Calculations on a Sr-on-Zr substitution in HfZrO4 (P-1, no. 2) (ordered alloy) with DD-RSH-CAM (remark: this charge state isn't settled) yield a Sr–O nearest-neighbour bond length for charge +2 of 2.25 Å and an off-center displacement of Sr (charge state +2) of 0.13 Å.

With r2SCAN, we obtain for a Sr-on-Nb substitution in B-Nb2O5 a Sr–O nearest-neighbour bond length for charge +3 of 2.32 Å, an off-center displacement of Sr (charge state +3) of 0.40 Å, a Sr–O nearest-neighbour bond length for charge +1 of 2.33 Å, an off-center displacement of Sr (charge state +1) of 0.54 Å, a Sr–O nearest-neighbour bond length for charge 0 of 2.33 Å and an off-center displacement of Sr (charge state 0) of 0.47 Å.